At the DFT-PBEsol level, monoclinic Pd5Ag7 (C2/m) shows a density of electronic states g(E) within roughly 0.4 eV on either side of the Fermi level of 0.478 states/eV per atom.
At the DFT-PBEsol level, the orthorhombic Ag3CuIn(1 0 0) surface (Pnma) (3.5 Å slab) shows a work function φ of 4.30 eV.
According to DFT-HSE06, a (100) film of Na2Tl3Br5 (about 13 Å thick (on the ordered crystal's own axes)) has a calculated Eg (direct) of 3.600 eV.
According to optB88-vdW, the point defect Si_{Pd} in kotulskite (PdTe) (P6_3/mmc) (1 out of 16) has a density of electronic states g(E) within roughly 0.4 eV on either side of the Fermi level of 0.545 states/eV per atom.
According to PBEsol+DMFT, the point defect B_{C} (site 4 of 4) in trigonal ordered Ta1.75Nb0.25C (P3m1) (25% B doping) has a largest screened d-shell local moment in the paramagnetic phase of 0.077 Bohr magnetons and a largest instantaneous d-shell magnetic moment of 1.685 Bohr magnetons.
At the r²SCAN+D4 level, the rhombohedral Ga4BP4Sb(11-20) surface (R3m) (5.7 Å slab) shows a work function φ of 4.73 eV.
At the DFT-r2SCAN level, Bi substituting for Ge in BaInAuGe2 (I4mm) (1 in 10) shows a lattice parameter a of 4.840 Å, a c lattice constant of 10.79 Å, an avg. dopant–NN distance (4 neighbors) of 2.952 Å and a change in average atomic volume of 2.497 %.
At the r²SCAN+rVV10 level, monoclinic Nb2TiSe6 (C2/m) shows a cell volume per atom of 22.0 Å³/atom.